First-principles data

| Crystal | Case | Method | Remark | Kinetic energy associated with the fragment's normal velocity at 259.3 fs [eV] |
|---|---|---|---|---|
| hydroxylated monoclinic HfO2(-111) (2.3 terminal and 2.3 bridging OH per nm²) with OH replaced by F at 3.1 per nm² | recoil ejection of HfF from the surface, E_kick = 22.49 eV away from the surface along its normal, on HfF as a whole incl. bridging ligands, single run, 6 Hf-O and 1 F-Hf anchoring bonds, Hf 2.66 Å below the topmost atom, 1.31 nm² cell, 0 K, fragment tracked as kicked atoms with attached ligands, dissociated ones removed | r²SCAN molecular dynamics | may be off, as the trajectory didn't conserve energy well | 2.35 |